DFT results

Formula; System; Theory; Remark; ¹⁷O QCC (C_Q) [MHz]
a-InGaZnO₄ cooled at a rate of 3 × 10¹² K/s; "O atom (bonded to 1 In, 1 Ga and 2 Zn; 3.17 Å from the defect) at interstitial H (charge -1; as a hydroxyl; nearest metals Ga at 2.4 Å, Zn at 2.5 Å, Ga at 2.5 Å, Zn at 2.7 Å and Zn at 2.8 Å)"; HSE06 on r2SCAN geometries; "such values missed their lab check; a learned potential made the glass; it may ionize in a larger cell; metals trap two of the electrons, and in HSE06 such forms are almost never as stable as charge +1; includes a lasting rearrangement of the glass"; 1.76